DFT results

Task: estimate the PBEsol on HSE06 geometries result for the silicon self-interstitial in zinc-blende SiC (3C polytype, charge +1, spin 1/2, about Cs symmetry, nucleus: C with 4 Si at 1.89 to 1.91 Å, 2.68 Å from the atom with the most spin, mean of 2 alike) (remark: this charge is never the stable one; the state is in doubt).
Answer: carbon-13 contact hyperfine coupling 18.5 MHz, ¹³C anisotropic hyperfine parameter b (A∥ = a + 2b) 3.35 MHz and net spin within the atom's Voronoi cell 0.041 electrons